Simulation summary

monoclinic hafnium dioxide, point defect Ir_Hf, net spin 1 μB at charge -4 and 0 μB at charge -5, in a metastable form at charge -5 by HSE06 (remark: one charge is never the lowest (negative U); an unsure charge correction) => generalized coordinate change ΔQ, charge states -4/-5 4.46 amu^½ Å, ΔR_max between charge states -4 and -5 0.26 Å